Simulation summary

r2SCAN run on non-crystalline Ga-Zn oxide of metal composition Ga:Zn = 5:1, Ga atom (bonded to 5 O; to 4 O without the defect; 2.36 Å from the defect) at interstitial H (charge -1; as a hydroxyl; nearest metals Ga at 2.4 Å, Ga at 2.5 Å, Ga at 2.5 Å, Ga at 2.6 Å and Zn at 2.6 Å) (remark: not checked against measurements; a learned potential made the glass; metals trap two of the electrons; includes a lasting rearrangement of the glass; without the cell's charged background, about 0.2 eV higher per unit of positive charge; with the core hole its sign may differ) finished: initial-state Ga 1s binding-energy shift (relative to its element's mean in the defect-free film) = 0.28 eV, initial-state Ga 1s binding-energy shift (relative to the same atom without the defect) = 0.41 eV
r2SCAN run on 4H-SiC, C–C defect pair (C_i–C_i), 4H polytype, charge +1, Cs symmetry, local vibrational mode: the highest of 4, shared by the defect's C and C finished: isotope shift of the harmonic wavenumber (¹³C in place of ¹²C at both of the defect's C) = -57.6 cm-1, isotope shift of the harmonic wavenumber (¹³C in place of ¹²C at a C 1.39 Å from the defect's C) = -7.1 cm-1
rev-vdW-DF2//r2SCAN+rVV10 run on initially bare Rh(100), after adsorbing 0.9 Br per nm², reaction Br(g) → Br(surface), 1.15 nm² cell (remark: r2SCAN+rVV10 missed its lab check) finished: mean reaction energy (from zero up to this coverage) = -3.70 eV
RPBE//r2SCAN+rVV10 run on restructured amorphous SiO2 surface bearing free OH groups following uptake of 5.5 HF per nm², removal of one surface atom as SiF4(g), surface unit cell of 1.45 nm² (remark: not checked against measurements; a rebuilt layer, which a real surface needn't reach; an upper bound; one patch of a glass that a learned potential made) finished: removal energy (at the easiest site found, with any ligands taken from the surface) = 0.51 eV
HSE06 + one-dimensional multiphonon theory run on HfZrO4 (space group Pc), vacancy of O next to interstitial H, on the O site with 1 Hf + 2 Zr neighbours at a mean 2.11 Å, net spin 0 μB at charge +1 and 1 μB at charge 0 (remark: one charge is never the lowest (negative U); from an extrapolated curve; near or past the s-wave limit, so it only shows fast capture; such values missed their lab check badly, and real capture can be far faster) finished: direct multiphonon capture cross-section at 300 K (electron capture at charge +1) = 1.8e-13 cm², direct multiphonon capture cross-section at 150 K (electron capture at charge +1) = 3.9e-13 cm², direct multiphonon capture cross-section at 450 K (electron capture at charge +1) = 1.1e-13 cm², direct multiphonon capture coefficient at 300 K (electron capture at charge +1) = 1.5e-06 cm³/s, activation energy of the capture cross-section near 300 K (electron capture at charge +1) = -0.03 eV
HSE06 on r2SCAN geometries run on amorphous indium gallium zinc oxide with an atomic ratio of In:Ga:Zn = 4:1:1, O atom (bonded to 3 In and 1 Zn at 1.97 to 2.29 Å), undefected host, quenched structure no. 6 (remark: such values missed their lab check; a learned potential made the glass) finished: quadrupole coupling C_Q of ¹⁷O = -2.53 MHz
RPBE on r2SCAN geometries run on HfB2 (space group P6/mmm, no. 191), Bi diffusing by the vacancy mechanism, Hf-substitutional, in a pair with V_Hf, rich limits at Δμi = 0 or zero vacancy formation energy, whichever is reached first, without other compounds (remark: the same calculation in r2SCAN missed its lab check; may not be converged with the cell's size; an upper bound; diffusion in real samples may be far faster) finished: activation energy of diffusion with equilibrium vacancies (Hf-rich) = 9.56 eV, activation energy of diffusion with equilibrium vacancies (B-rich) = 6.63 eV
HSE06-D3(BJ)//r2SCAN+rVV10 run on fluorine-passivated α-Al2O3(0001) with 10.2 fluorine atoms per nm², reaction Al* + 3 F* + 3 CH3COOH(g) → Al vacancy + Al(CH3COO)3(g) + 3 HF(g) at a top Al atom (originally bonded to 3 F and 3 O), on a reconstructed surface, cell area 1.37 nm² (remark: r2SCAN+rVV10 missed its lab check on which materials etch; the surface has many rebuilt forms, and lower ones may exist) finished: overall reaction energy per atom removed = 4.15 eV
DD-r2SCAN run on o-HfO2 (space group Pca2_1, no. 29), O self-interstitial, μ_tot(q = +2) = 0 μB, μ_tot(q = +1) = 1 μB, q = +2 in a metastable atomic configuration (remark: a lower electronic state was found; one charge is never the lowest (negative U); such values missed their lab check) finished: relaxation energy (charge +2, from the geometry of charge +1) = 1.53 eV, relaxation energy (charge +1, from the geometry of charge +2) = 4.42 eV
r2SCAN run on Se-substituted AlP (F-43m, 1.56% Se occupancy on the P site, 3.8×10²⁰ cm⁻³), periodic arrangement of neutral dopant atoms, cell size and shape as in the undoped r2SCAN bulk (remark: the same calculation in HSE06 missed its lab check) finished: change from spin-orbit coupling in the optical effective mass (undoped host with as many electrons in rigid bands) = 0.0 %
RPBE ΔSCF on r2SCAN+rVV10 geometries run on bare TiN(100), Cl atom (in Cl3Ti; bonded to Ti, and to Ti of the surface; one of 3 alike) of the adsorbed product of the step TiCl4 → TiCl3* + Cl*, coverage 0.86 per nm² (remark: not checked against measurements; not fully relaxed in its magnetic state; the product may have lower forms) finished: core-level Cl 2p3/2 binding-energy shift (relative to Cl bonded to Ti in gaseous TiCl4, after adding the adsorbate-free surface's work function) = -3.99 eV
HSE06 run on H interstitial near the interface between HfO2 and In-terminated InAs(001), 0.8 Å into the amorphous HfO2 from interface 1, the upper cation-terminated (001) face of InAs against HfO2, bonded to 1 O at charge +1, bonded to 1 Hf + 1 In at charge -1, Fermi level at the VBM of InAs, against H2 molecules (remark: one site in one model; not checked against measurements) finished: formation energy (charge +1) = -1.12 eV, formation energy (charge -1) = 1.53 eV
HSE06 on r2SCAN geometries run on non-crystalline Ga-Zn oxide of metal composition Ga:Zn = 2:1, Zn atom (neighbours O at 1.96, 1.98, 1.98, 2.02 and 2.36 Å; nearest metal Ga at 3.07 Å; 2.06 Å from the defect) at an O vacancy with one H 3.6 Å away (charge 0; as H on metal; the missing O was bonded to 2 Ga and 1 Zn; the metals nearest to the vacant site are Ga at 1.6 Å, Ga at 1.8 Å, Zn at 2.1 Å, Ga at 3.2 Å and Ga at 3.3 Å) (remark: a learned potential made the glass; this form is never the stable one in HSE06) finished: net s spin on the atom (in its PAW sphere) = -0.001 electrons, net p spin on the atom (in its PAW sphere) = -0.001 electrons, net d spin on the atom (in its PAW sphere) = 0.001 electrons
HSE06 run on rutile TiO2 (space group P4_2/mnm, no. 136), substitutional Ru on the Ti site, charge +3, spin 1/2, about Cs symmetry, nucleus: O with 3 Ti at 1.93 to 2.03 Å, 3.56 Å from the atom with the most spin, mean of 2 alike finished: isotropic ¹⁷O hyperfine coupling a = -1.28 MHz, axial ¹⁷O hyperfine coupling b (A∥ = a + 2b) = -1.67 MHz, quadrupole coupling eQVzz/h of ¹⁷O = -1.52 MHz, field-gradient asymmetry η = 0.84, net spin on the atom (in its Voronoi cell) = 0.008 electrons, net p spin on the atom (in its PAW sphere) = 0.007 electrons
transition-state theory on RPBE//r2SCAN+rVV10 run on Ge(001)-(2×1), bare except at the reaction site, reaction SiCl3* → SiCl2* + Cl* (decomposition of an adsorbed fragment; the group's Cl moves to a surface Ge atom that is bonded to its site, and its Si atom bonds to a surface Ge atom that is bonded to its site) at neighbouring atoms of two dimers in one row (Ge-SiCl3 and Ge-Cl), surface cell area 2.56 nm² (remark: r2SCAN+rVV10 missed its lab check on barriers; a state with two lone dangling bonds may have a lower, spin-polarized form) finished: log10 of the rate constant of crossing the barrier in s⁻¹ (300 °C) = 3.3, log10 of the rate constant of crossing the barrier in s⁻¹ (400 °C) = 4.7, log10 of the rate constant of crossing the barrier in s⁻¹ (500 °C) = 5.7
r2SCAN run on (V_N + 2H) defect near the interface of Si3N4 on the polar surfaces of GaN, amorphous Si3N4 on GaN(0001) (Ga face), interface no. 1, 1.5 Å from the interface into the Si3N4 (remark: one site in one model; this method missed its lab check) finished: Ga-H bond length (charge state +1) = 1.607 Å, harmonic Ga-H stretch wavenumber (charge state +1) = 1748 cm-1, anharmonic Ga-H stretch wavenumber (charge state +1) = 1753 cm-1, harmonic Ga-D stretch wavenumber (charge state +1) = 1245 cm-1, anharmonic Ga-D stretch wavenumber (charge state +1) = 1246 cm-1
LAK on r2SCAN geometries run on amorphous InGaZnO4 of low density (5.24 g/cm³), In atom (neighbours O at 2.05, 2.14 and 2.16 Å; H at 1.91 Å; nearest metal Zn at 2.81 Å; 1.48 Å from the defect) at an O vacancy holding one H (charge 0; as H on metal; the missing O was bonded to 1 In, 1 Ga and 1 Zn; nearest metals In at 1.5 Å, Ga at 1.8 Å, Zn at 2.2 Å, Zn at 3.4 Å and Zn at 3.5 Å) (remark: not checked against measurements; a learned potential made the glass; the isotropic part lacks core polarization; this form is never the stable one in HSE06) finished: isotropic ¹¹⁵In hyperfine coupling = 667 MHz, principal ¹¹⁵In hyperfine value (smallest in size) = 603 MHz, principal ¹¹⁵In hyperfine value (middle in size) = 619 MHz, principal ¹¹⁵In hyperfine value (largest in size) = 779 MHz
DD-r2SCAN run on β-Ga2O3, substitutional P on the O site, O site in a shell of 3 Ga, mean radius 1.91 Å, charge states +1 and 0 with net moments of 0 μB and 1 μB respectively, the +1 state being metastable (remark: a lower electronic state was found; one charge is never the lowest (negative U); one vibration describes it poorly; from an extrapolated curve; such barriers missed their lab check, and real ones can be far lower) finished: classical capture barrier from the configuration-coordinate curves (electron capture at charge +1) = 0.17 eV, Marcus capture barrier (electron capture at charge +1) = 0.05 eV
rev-vdW-DF2 run on the reaction SiCl4* → SiCl3* + Cl* on Ni/Si-terminated NiSi(111) precovered with 6.9 Cl per nm², 1.16 nm² cell (remark: the saddle has no imaginary mode on a rigid slab; the saddle is mainly another motion than the bond's breaking) finished: Si-Cl distance in the transition state (breaking bond) = 3.25 Å, net Bader charge on the adsorbate in the transition state = -0.72 e, zero-point correction to the forward barrier = -0.03 eV
r2SCAN run on TiSi2 (space group Cmcm, no. 63), P bound to the Si vacancy, minimum-energy V_Si site, local environment of P: 2 Si, 6 Ti (remark: rough, from a coarse k-mesh) finished: relaxation volume = -1.2 Å³
rev-vdW-DF2 run on unfunctionalized AlN(10-10), ordered monolayer of the carboxylic acid C7H6O2 (R-COOH → RCOO* + H*, R = phenyl, H* on a surface anion), Γ = 4.32 molecules nm⁻², 2/cell (remark: this kind of calculation missed its lab check; such changes were mostly too negative) finished: change in work function on coating (the step in the vacuum level, with no band bending) = -1.30 eV
B3LYP-D4/C-PCM run on second transition state in the aqueous cleavage of the Si-Si bond of SiHF2-SiH3 (a cluster model of silicon) by water (helped by H3PO4), 3 further explicit waters, etchant at 1 mol/L, associative path; at this point: Si-Si breaks and H transfer finished: Si-Si distance (bond to the leaving group) = 2.933 Å, magnitude of the imaginary frequency = 154 cm-1
harmonic transition-state theory on RPBE//rev-vdW-DF2 run on cleavage of AlI3* into AlI2* and I* on RhAl(110) with Al/Rh termination and 4.9 preadsorbed I per nm², 1.01 nm² surface supercell (remark: the barrier may be too high, as the path starts above the reactants' lowest state; any barrier to entering the layer is left out; no saddle, and the path may rise further; may be too fast, as any rise to the separated fragments isn't counted) finished: log10 of the reaction probability per collision from the gas (300 °C, if the layer doesn't block it) = -22.0
HSE06 ΔSCF run on N-incorporated SiO2 on Si(001), Si atom (bonded to 2 N at 1.73 to 1.75 Å and 2 Si at 2.34 to 2.36 Å; bonded to the added N; 1.2 Å into the Si from the interface) at a regular Si-Si bond with added NH (charge 0; 0.8 Å into the Si from the interface) in a stack (remark: atoms' shifts narrowly missed their lab check; one small model of the interface; the frozen core made Si's shifts 12% too large in test molecules) finished: core-level Si 2p binding-energy shift (relative to the same atom without the defect) = 0.27 eV